r2SCAN+rVV10 gives a slab model of the tetragonal ZrO2 (100) surface (P42/nmc, free-standing, 8 cation layers) (indexing cell: 3.6 × 3.6 × 5.2 Å, adsorbate: O (as peroxide), coverage per face: 3 O per 37 Å² cell) (remark: not checked against measurements; it may have no barrier to the lower form; only metastable) a mean bond length in cation plane 1 from the higher-E_vac surface of 2.128 Å, a mean bond length in cation plane 2 from the higher-E_vac surface of 2.176 Å, a mean bond length in cation plane 3 from the higher-E_vac surface of 2.165 Å, a mean bond length in cation plane 4 from the higher-E_vac surface of 2.172 Å, a mean bond length in cation plane 5 from the higher-E_vac surface of 2.162 Å and a mean bond length in cation plane 6 from the higher-E_vac surface of 2.192 Å.

r2SCAN+rVV10 gives an unsupported 6-cation-layer HfO2 (010) slab cleaved from the centrosymmetric orthorhombic Pbcn phase (indexed with a = 4.9 Å, b = 5.7 Å, c = 5.2 Å, coverage of 2 H2O per 25 Å² on each surface) (remark: not checked against measurements; it may have no barrier to the lower form; sensitive to the arrangement of H; only metastable) a mean bond length in cation plane 1 from the higher-E_vac surface of 2.081 Å, a mean bond length in cation plane 2 from the higher-E_vac surface of 2.081 Å, a mean bond length in cation plane 3 from the higher-E_vac surface of 2.081 Å, a mean bond length in cation plane 4 from the higher-E_vac surface of 2.081 Å, a mean bond length in cation plane 5 from the higher-E_vac surface of 2.081 Å and a mean bond length in cation plane 6 from the higher-E_vac surface of 2.081 Å.